CaAsO$_3$ in R$\bar{3}$ | r²SCAN+D3(BJ) | onset of strong absorption (10 per μm): 2.438 eV | reflectance at 589 nm: 22.34 % | refractive index at 589 nm: 2.792 | extinction coefficient at 589 nm: 0.002 | refractive index at 193 nm: 2.377 | extinction coefficient at 193 nm: 0.613